First-principles data

Calculations on the Hg impurity in Au with r²SCAN yield a rate of change of γSF with solute content of -2.899 mJ/m² per at.%, a SFE of the pure metal of 32.428 mJ/m² and a volume change per dissolved impurity atom of 3.359 Å³.
Calculations on MAX-phase Ti2GaN (10-11)/cubic CaTe (100) with r2SCAN+rVV10 yield a minimum interfacial distance of 2.90 Å and a potential step due to the interface dipole of 0.90 eV.